First-principles data

[DFT (PBE)] Pt2TiZrSi2 (#31), (1 0 0)-oriented surface, 7.7 Å thick layer: surface energy γ = 2.20 J m⁻²
[DFT (PBEsol)] W2Mo5 (R-3m): a-axis lattice constant = 4.430 Å, unit-cell edge length c = 19.02 Å, calculated density = 13.06 g/cm3, ⟨dNN⟩ = 2.713 Å, closest atom–atom distance = 2.712 Å